DFT results

Ta₂Pt₃S₂Se₈ (#12); rev-vdW-DF2; electronic DOS in a window of about ±0.4 eV centered on the Fermi energy: 0.330 states/eV per atom
NbVB (#139), (100) surface, 9.9 Å film; DFT-PBEsol; surface energy γ: 3.51 J m⁻²